DFT results

- 4H-carborundum (space group P63mc), Ir_C, 4H polytype, quasi-cubic (k) C site, charge +1, no free-carrier scattering, 1e20 defects/cm³: PBEsol (partly with r2SCAN force constants) + T-matrix and Boltzmann transport (remark: the same calculation in r2SCAN missed its lab check on dopants that give free carriers; from a small supercell, whose images affect the defect strongly) ⟨τph-def⁻¹⟩ at 2 THz (mass difference only) 5.9 ns⁻¹, ⟨τph-def⁻¹⟩ at 3 THz (mass difference only) 92 ns⁻¹, ⟨τph-def⁻¹⟩ at 4 THz (mass difference only) 810 ns⁻¹, ⟨τph-def⁻¹⟩ at 6 THz (mass difference only) 110 ns⁻¹, ⟨τph-def⁻¹⟩ at 8 THz (mass difference only) 59 ns⁻¹, ⟨τph-def⁻¹⟩ at 12 THz (mass difference only) 87 ns⁻¹